Calculations on cubic AlYCu$_{2}$ (Fm-3m) with PBEsol yield a theoretical band gap of 0.00 eV.